{"formula": "Zr2BiKO6", "sg": "#123", "xc": "optB88-vdW", "volume [Å³ per atom]": 14.3}
{"formula": "MgAl2SiO6", "sg": "P-6m2", "case": "at 3 GPa", "xc": "PET-OMat-S (machine-learned potential)", "volume [Å³ per atom]": 9.7}
{"formula": "Sn2S3Se", "case": "ultrathin sheet, ε = +6% along the shortest lattice translation, zero transverse strain", "xc": "DFT-LDA", "ionization energy [eV]": 6.77}
{"formula": "ZnHgTe2", "sg": "#160", "xc": "PET-MAD-S 1.6 (machine-learned potential)", "lowest optical phonon at the zone centre (negative if imaginary) [cm⁻¹]": 31.53}
{"formula": "Ge2CO2", "sg": "#119", "case": "-2% biaxial strain parallel to (001)", "xc": "PBE+D3(BJ)", "strain normal to the (001) plane [%]": 2.912}
{"formula": "SnGe5Si2", "sg": "#156", "case": "ordering with P3m1 symmetry, 10% of pairs unlike", "xc": "SCAN", "energy relative to the P3m1 order with 20% unlike pairs [meV/atom]": 0.275}
{"formula": "CdCl2-type NiCl2", "sg": "R-3m", "case": "-2% biaxial strain in the (0001) plane", "xc": "vdW-DF-C09", "magnetic moment [μB per atom]": 0.67}
{"formula": "AlFe", "sg": "#221", "case": "uniaxial [001] strain of +2%", "xc": "MACE-MPA-0 (machine-learned potential)", "energy relative to the unstrained cell [meV/atom]": 1.429, "uniaxial stress, positive in tension [GPa]": 1.791}
{"formula": "AlScN2", "sg": "#12", "case": "+0.8% biaxial strain parallel to (010)", "xc": "MACE-MPA-0+D3(BJ) (machine-learned potential)", "energy relative to the unstrained cell [meV/atom]": 1.975, "mean in-plane stress, positive in tension [GPa]": 3.967}
{"formula": "SnMn3", "sg": "#194", "xc": "revPBE", "magnetic moment [μB per atom]": 1.23}
{"formula": "TaScPb2O6", "sg": "#123", "case": "pressurized to 8 GPa", "xc": "SevenNet-0 (machine-learned potential)", "volume [Å³ per atom]": 13.1}
{"formula": "RuFeSi4", "sg": "R-3m", "xc": "PET-OMat-S (machine-learned potential)", "volume [Å³ per atom]": 14.1}